Calculated properties

SrLaCu2As2 (P-3m1) by PET-MAD-S 1.6 (machine-learned potential) -> C44 39.21 GPa, Poisson's ratio (Hill) 0.238, longitudinal wave speed cL in a polycrystal 4.407 km/s, vt (polycrystal) 2.583 km/s, θD from elastic constants 304.9 K
Co5NiCu4 (P3m1) by PET-OMat-S (machine-learned potential) -> E_f 0.08 eV per atom
Sc-Pd-Ag compound ScPdAg (#107) by r2SCAN+rVV10 (remark: doubtful: it includes the strain energy of another functional's geometry) -> E_f -0.60 eV per atom
indium tin telluride InSn2Te4 (#122), (110) face, film 7.4 angstroms in thickness by HSE (remark: doubtful: it includes the strain energy of another functional's geometry) -> surface formation energy 0.26 J m⁻²
iridium silicide Ir2Si (#225) by r²SCAN -> E_f -0.53 eV per atom
yttrium copper selenide Y2CuSe (#166), neutral point defect Cu(Y), 28-atom cell, μi = μi(pure element) by LDA (remark: doubtful: it includes the strain energy of another functional's geometry) -> energy of formation 2.89 eV
scandium palladium silicide ScPdSi (#157) by HSE12s -> density of electronic states g(E) within roughly 0.4 eV on either side of the Fermi level 0.406 states/eV per atom
nickel zirconium germanide Ni2Zr2Ge3 (#63), (010) face, film 8.5 angstroms in thickness by GGA-PBEsol -> density of electronic states g(E) within roughly 0.2 eV on either side of the Fermi level 0.709 states/eV per atom
Rh-Pt-Co-Al compound RhPtCoAl3 (#99) by GGA-PBEsol -> net magnetization 0.11 μ_B/atom
copper zirconium fluoride CuZrF6 (#12) by r2SCAN+D3(BJ)-ATM -> max. atomic spin moment ms 0.831 Bohr magnetons
(11-20) CaLaAsSe surface (#160), film 12.8 angstroms in thickness by HSE -> calculated electronic band gap 1.25 eV
GdWO4Cl (#12), point defect Te(Cl), 1 in every 4 substituted by GGA-PBEsol -> net magnetic moment of the simulation cell (spin only) 29 Bohr magnetons, max. atomic spin moment ms 6.876 Bohr magnetons